Simulation summary

Task: estimate the HSE06 ΔSCF on r²SCAN+rVV10 geometries result for a surface Al atom (bonded to 4 O; 3.0 Å below the adsorbate-free surface's top heavy atom) beside the adsorbed product of the step O-H* + InMe3 → O-InMe2* + CH4 on amorphous Al2O3 bearing 7.2 OH groups per square nanometer (adsorbed at an areal density of 0.90/nm²) (remark: its lab check passed, but had no case like this; one small patch, and a learned potential made the glass; the surface is metastable, as it has a lower form; the product may have lower forms).
Answer: core-level Al 2p3/2 binding-energy shift (relative to the substrate's own line) 0.46 eV